Calculated properties

Fe4AlGe (#156) / r²SCAN+rVV10 / crystal density: 7.39 g/cm³ / energy relative to competing phases: 95 meV/atom / atomization energy per atom: 4.64 eV per atom / electronic density of states at the Fermi level N(EF): 0.85 per eV per atom
NaNdMnWO6 (P21) / r²SCAN+U / crystal density: 6.76 g/cm³
GaVO4 (I-4) / r2SCAN / crystal density: 2.63 g/cm³ / energy relative to competing phases: 37 meV/atom / atomization energy per atom: 5.44 eV per atom
Ni5HfO4(BO3)2 (Pnma) / r²SCAN+U / crystal density: 6.17 g/cm³ / energy relative to competing phases: -2 meV/atom
Ba4Sb4S11 (#58) / r²SCAN+rVV10 / crystal density: 4.50 g/cm³ / energy relative to competing phases: 5 meV/atom / atomization energy per atom: 4.13 eV per atom
KY2CuS4 (#63) / r2SCAN / crystal density: 3.73 g/cm³ / atomization energy per atom: 5.03 eV per atom
TlTa63N64 (Fm-3m), no spin / r2SCAN / crystal density: 15.01 g/cm³ / atomization energy per atom: 7.27 eV per atom / electronic density of states at the Fermi level N(EF): 0.323 per eV per atom
ThPt2Zn4 (#136) / r2SCAN / crystal density: 12.11 g/cm³ / energy relative to competing phases: -40 meV/atom / atomization energy per atom: 4.04 eV per atom / electronic density of states at the Fermi level N(EF): 0.46 per eV per atom